Calculated properties

formula	system	theory	remark	+4/+3 CTL referenced to the VBM of amorphous In₂O₃ [eV]
an O vacancy with 2 N in place of 2 O beside it near the interface of amorphous HfO2 on amorphous In2O3	0.0 Å into the amorphous HfO2 from interface 1	HSE06	one site in one model; a metastable level; involves a charge at which two N have bonded as N2 or its anion; the defect moves or rebonds away from this site; includes a wider rearrangement of the stack; an unsure charge correction; this method missed its lab check	1.79